Calculations on the (100) face of In2AlAsSb2 [I-4m2, #119] (8.8 Å thick film) with r2SCAN+rVV10 yield an electron affinity (EA) of 3.91 eV.

With r²SCAN, we obtain for Y replacing Sr in infinite-layer SrCuO2 (1 out of 8) a density of states within about 0.4 eV of the Fermi energy of 0.168 states/eV per atom.

Calculations on the (11-20) face of SrPdP [P63/mmc, #194] (6.1 Å thick film) with r²SCAN yield an average nearest-neighbor distance ⟨dNN⟩ of 2.592 angstrom, a vertical distance between the film's topmost and bottommost nuclei of 4.089 angstrom and a min. internuclear distance of 2.301 angstrom.

Calculations on the (010) face of MgCdSSe [Pmc21, #26] (7.2 Å thick film) with HSE yield an average nearest-neighbor distance ⟨dNN⟩ of 2.521 angstrom, a vertical distance between the film's topmost and bottommost nuclei of 5.182 angstrom and a min. internuclear distance of 2.517 angstrom.

With MS-B86bl, we obtain for the (0001) surface of AgCu8 [R-3] (12.5 Å film) (remark: doubtful) a density of states within about 0.2 eV of the Fermi energy of 0.345 states/eV per atom.

With LDA+SOC, we obtain for Ba2AuCu3As4 [P-4m2] a density of states within about 0.4 eV of the Fermi energy of 0.381 states/eV per atom.

Calculations on RhTeBr [P3m1, #156] with GW (G0W0@r2SCAN) yield a calculated minimum direct band gap of 1.884 eV.

With HSE, we obtain for the (11-20) surface of BeZn4S5 [R3m] (5.6 Å film) an ionization potential of 6.79 eV.

With r²SCAN, we obtain for W2Rh3Zn [P4/mmm, #123] a density of states within about 0.4 eV of the Fermi energy of 0.535 states/eV per atom.

Calculations on a neutral Si-on-Ge antisite in ordered Si0.5Sn0.375Ge0.125 [P-43m, #215] (supercell of 32 atoms) with r²SCAN yield a density of states within about 0.4 eV of the Fermi energy of 0.017 states/eV per atom.

Calculations on GdSeO3Cl [Pnma, #62] with r²SCAN yield a largest atomic spin magnetic moment of 6.914 Bohr magnetons.

With PET-OMat-S (machine-learned potential), we obtain for Ge replacing Al in WCrFeAl [F-43m, #216] (1 out of 8) an energy of substitution of 0.50 eV.

With DSH, we obtain for a neutral H interstitial in KSrRhH6 [F-43m, #216] (supercell of 36 atoms) (remark: doubtful) a calculated width of the largest electronic gap close to EF of 2.385 eV.

Calculations on Mn substituting for In in InGaZnO4 [R3m] (1 in 7) with GGA-PBEsol yield a total spin magnetic moment of the cell of 3.926 Bohr magnetons and a largest atomic spin magnetic moment of 3.368 Bohr magnetons.

With GGA-PBEsol, we obtain for the (110) face of Zr2AsN [P4/mmm, #123] (7.6 Å thick film) a vacuum work function of 3.59 eV.

Calculations on the (110) face of KAlTi2O6 [C2/c, #15] (13.5 Å thick film) with r²SCAN yield a surface energy per unit area of 0.73 J m-2.

Calculations on Ta replacing Cd in tetragonal copper cadmium germanium selenide (1 out of 4) with PET-MAD-S 1.6 (machine-learned potential) yield an energy of substitution of 1.43 eV.

Calculations on the (100) face of Ca2Cu3O5 [Cmmm, #65] (5.8 Å thick film) with HISS yield a vacuum work function of 4.56 eV.

With HSE, we obtain for orthorhombic perovskite lanthanum indate a heat of formation of -2.66 eV/atom.

Calculations on PbCd3S4 [Cm, #8] with GGA-PBEsol yield a volume of 25.2 Å³/atom.

With GGA-PBEsol, we obtain for Si replacing Bi (4-fold site) in Ba2Pd4SbBi3 [C222, #21] (1 out of 9) an energy of substitution of -0.25 eV.

With GGA-PBEsol, we obtain for a neutral Ni-on-Te antisite in CuNi2TeO6 [R3] (40-atom cell) a density of states within about 0.4 eV of the Fermi energy of 0.538 states/eV per atom, a spin polarisation of the electronic states near the Fermi level of -44.64 %, a total spin magnetic moment of the cell of 5.988 Bohr magnetons and a largest atomic spin magnetic moment of 1.394 Bohr magnetons.

With r²SCAN, we obtain for the (010) surface of Sr2ZnAl3 [Cm] (9.4 Å film) a vacuum work function of 3.40 eV.

With r²SCAN, we obtain for In5GeSe2S2 [C2/m] a density of states within about 0.4 eV of the Fermi energy of 0.248 states/eV per atom.

Calculations on the (11-20) face of ordered Rb0.5K2.5As [P3m1, #156] (5.8 Å thick film) with r²SCAN yield a calculated minimum direct band gap of 0.164 eV.

Calculations on Au substituting for In in InN [F-43m] (1 in 27) with AM05 (remark: doubtful: it includes the strain energy of another functional's geometry) yield an energy of substitution of 4.20 eV.

With HSE06+D3, we obtain for a two-dimensional crystal of In4S2Se3Te [Pm, #6] (1L nanosheet) (remark: doubtful) an ionization potential of 6.21 eV.

Calculations on Ge4Sn3Si3C6 [Cm, #8] with PBEsol+D3(BJ) (remark: doubtful: it includes the strain energy of another functional's geometry) yield a mixing energy relative to Ge2Si3C3 and Ge2Sn3C3 in the Pm structure of 31.42 meV per atom.

Calculations on a neutral Zr interstitial in Sc3Zr3MnAs2 [P31m] (27-atom cell, from the pure elements) with LDA (remark: doubtful: it includes the strain energy of another functional's geometry) yield a defect formation energy of 2.57 eV.

With r²SCAN, we obtain for Ta substituting for Nb in NbW2Mo [Fm-3m] (12.5% Ta) a density of states within about 0.4 eV of the Fermi energy of 0.447 states/eV per atom.

With r²SCAN, we obtain for Mn replacing Cr in CrTi3TaC5 [R3m, #160] (1 out of 4) (remark: doubtful: the cells may differ in a second way, such as a distortion that only some of them made, so their differences needn't come from the stated change) a density of states within about 0.4 eV of the Fermi energy of 0.267 states/eV per atom, a spin polarisation of the electronic states near the Fermi level of 9.59 % and a total spin magnetic moment of the cell of 7.042 Bohr magnetons.

With HSE, we obtain for the (100) surface of InGa4As5 [I-4m2] (8.1 Å film) an electron affinity (EA) of 3.73 eV.